DFT results

We ran r2SCAN on Ge4La3Mg4 [Immm, no. 71] and found that its number of electrons in occupied 5d states per La atom is 2.3, its mean energy of the filled lanthanum 5d states measured from the Fermi level is -2.49 eV, its number of electrons in occupied 4f states per La atom is 0.2, its mean energy of the filled lanthanum 4f states measured from the Fermi level is -1.55 eV, its number of electrons in occupied 4s states per Ge atom is 1.5 and its mean energy of the filled germanium 4s states measured from the Fermi level is -8.62 eV.